Simulation summary

(010)-oriented cotunnite-type CaH₂ surface, 3.6 Å slab by PBE → ionisation energy 5.45 eV